Task: estimate the BEEF-vdW result for Co$_4$FeGa$_2$Mn (R$\bar{3}$m, no. 166) (R$\bar{3}$m ordering, 100% unlike pairs).
Answer: D(E) averaged from about 0.4 eV below to about 0.4 eV above E$_F$ 0.552 states/eV per atom, electron spin polarization in an energy window around E$_F$ 21.78 % and maximum site-projected spin moment 2.873 μ_B

Q: What does TPSS give for ordered Sn$_{0.5}$Ge$_{1.5}$Pb$_3$ (I$\bar{4}$m2, no. 119)?
A: The ΔH$_f$ is 0.3 eV/atom.